Computed values

PrAlO3(10-11) on TaBO4(110) by r2SCAN+rVV10 with HSE06 band edges (remark: 4f levels left out) => valence band offset (film relative to the substrate) 0.39 eV, conduction band offset (film relative to the substrate) 0.54 eV
Mg-ended MgB2(0001) covered by Au(111) by r2SCAN+rVV10 (remark: this method failed its lab check) => interfacial work of separation 3.21 J/m2, Wad (capped at 2γ_metal) 2.45 J/m2, equilibrium contact angle 0 deg